binary-encounter-Bethe (BEB) theory on Hartree-Fock orbitals with an ωB97M-V threshold predicts that gaseous OsI4 (name: osmium tetraiodide) (remark: not checked against measurements; Hartree-Fock's electronic state may differ from DFT's) has a peak total electron-impact ionisation cross-section of 25.3 Å² and an energy of the electron-impact ionisation cross-section maximum of 57 eV.
binary-encounter-Bethe (BEB) theory on Hartree-Fock orbitals with an ωB97M-V threshold predicts that gaseous As(OEt) (name: ethoxoarsenic) (remark: not checked against measurements) has a peak total electron-impact ionisation cross-section of 10.5 Å² and an energy of the electron-impact ionisation cross-section maximum of 73 eV.
binary-encounter-Bethe (BEB) theory on Hartree-Fock orbitals with an ωB97M-V threshold predicts that gaseous SiH2(nPr) (name: dihydrido(propyl)silicon) (remark: not checked against measurements) has a peak total electron-impact ionisation cross-section of 12.3 Å² and an energy of the electron-impact ionisation cross-section maximum of 68 eV.
binary-encounter-Bethe (BEB) theory on Hartree-Fock orbitals with an ωB97M-V threshold gives gaseous IrO4 (name: iridium tetroxide) (remark: not checked against measurements; its ionization threshold is unsure; Hartree-Fock's electronic state may differ from DFT's) a peak total electron-impact ionisation cross-section of 8.59 Å² and an energy of the electron-impact ionisation cross-section maximum of 105 eV.